First-principles data

According to r2SCAN meta-GGA, SnBeCu$_2$Se$_4$ [I-4] has a rms displacement at 298 K (Cu, c) of 0.126 Å, a rms displacement at 298 K (Cu, perpendicular to c) of 0.126 Å, a rms displacement at 298 K (Be, c) of 0.106 Å, a rms displacement at 298 K (Be, perpendicular to c) of 0.108 Å, a rms displacement at 298 K (Sn, c) of 0.092 Å and a rms displacement at 298 K (Sn, perpendicular to c) of 0.095 Å.
According to r²SCAN+SOC, holes in BeBr$_2$ (beryllium dibromide) [Ibam] has a Seebeck coefficient at 600 K (doping 1e+18 per cm³) of 791 μV/K, a Seebeck coefficient at 600 K (doping 1e+19 per cm³) of 592 μV/K, a Seebeck coefficient at 600 K (doping 1e+20 per cm³) of 394 μV/K and a Seebeck coefficient at 600 K (doping 1e+21 per cm³) of 198 μV/K.